First-principles data

Compound; Symmetry; Theory; Mean first-shell distance at the Ru site [Å]
ZrRu3Si2Ge2; Pm; r²SCAN; 2.648